crystal; system; functional; remark; energy relative to the bulk α (corundum, R-3c) phase and free H2O at 0 K [meV per cation]; energy of the crystal that it was cut from relative to the bulk α (corundum, R-3c) phase [meV per cation]
unsupported monoclinic θ-Al2O3(001) film (C2/m, 6 cation layers); 3 H2O adsorbed per side per 34 Å², (2×1) surface unit cell, indices of the 11.8 × 2.9 × 5.6 Å bulk cell; r²SCAN+rVV10; not checked against measurements; -6.6; 76.9